DFT results

## W₂AlInSe₈ (#8)
PET-OMAD-S (machine-learned potential) results
bulk modulus: 59 GPa

## LuZrSi2 (Amm2)
HSE06 results
bulk modulus: 124 GPa

## Zr₃MoCN₃ (#123)
PBEsol results
bulk modulus: 280 GPa

## Mn₂IrCo₂PtAl₂ (#74)
SevenNet-l3i5 (machine-learned potential) results
bulk modulus: 193 GPa

## WInO₄ (#65)
MACE-MPA-0 (machine-learned potential) results
remark: doubtful: it relaxed to a cell whose proportions differ from the given one's by over 8%
bulk modulus: 182 GPa

## MgLiP (#129)
HSE06 results
bulk modulus: 62 GPa

## Sc₃GaAl₄N₈ (#8)
MACE-MPA-0+D3(BJ) (machine-learned potential) results
bulk modulus: 164 GPa

## CsTlZn₂P₂ (#164)
r2SCAN results
bulk modulus: 43 GPa

## Sr2AuP (R3m), on the lattice of Ba2AuP
PET-OMat-S (machine-learned potential) results
bulk modulus: 15 GPa

## TiCo₅ (#216)
PBEsol results
remark: doubtful
bulk modulus: 210 GPa

## CaLuSi₂ (#38)
HSE06 results
bulk modulus: 75 GPa

## NiAlSn (#216)
MACE-MPA-0 (machine-learned potential) results
bulk modulus: 98 GPa

## In₃B₂SbAs₄ (#44)
MACE-MPA-0 (machine-learned potential) results
bulk modulus: 60 GPa

## NiCu₂Al₄ (#65)
BEEF-vdW results
bulk modulus: 117 GPa

## Ta2CoSi2 (P4/mbm)
PET-OMat-S (machine-learned potential) results
bulk modulus: 205 GPa

## PdSe (#166), in the PtSe lattice
r²SCAN+rVV10 results
bulk modulus: 57 GPa

## InAsS₃Se (#1)
r2SCAN results
bulk modulus: 19 GPa

## Ba₂Sb₂O₇ (#12)
MACE-MPA-0 (machine-learned potential) results
bulk modulus: 66 GPa

## InGe2Te3 (Immm)
PBEsol results
bulk modulus: 51 GPa

## Cr3N2 (R-3c)
r2SCAN results
bulk modulus: 327 GPa

## TiSTe (#24)
MACE-MPA-0 (machine-learned potential) results
bulk modulus: 14 GPa

## As₂S₂Se (#166), in the Sc₂S₂Se lattice
rev-vdW-DF2 results
bulk modulus: 31 GPa

## Pd₆AuLi (#123)
r2SCAN results
bulk modulus: 154 GPa

## Sc₅PdGe₄ (#123)
PET-OMat-S (machine-learned potential) results
bulk modulus: 80 GPa

## BaMg₂Ag₄ (#139)
SevenNet-0 (machine-learned potential) results
bulk modulus: 47 GPa

## MnFePd₂ (#139)
PBEsol results
remark: not the ground state; doubtful: it relaxed to a cell whose proportions differ from the given one's by over 8%
bulk modulus: 168 GPa

## Sr3Mg4Y (P4/mmm)
PBEsol results
bulk modulus: 25 GPa

## Mo3Co4Ni5 (P4/mmm)
MACE-MPA-0 (machine-learned potential) results
bulk modulus: 203 GPa

## Li3PSe4 (Pmn21)
r2SCAN results
bulk modulus: 28 GPa

## Pb2AlNbO6 (Fm-3m)
vdW-DF2 results
bulk modulus: 157 GPa

## Sc₂FeAl₄Ga₂ (#139)
r2SCAN results
bulk modulus: 95 GPa

## La₆In₂N (#225)
PET-OMat-S (machine-learned potential) results
bulk modulus: 39 GPa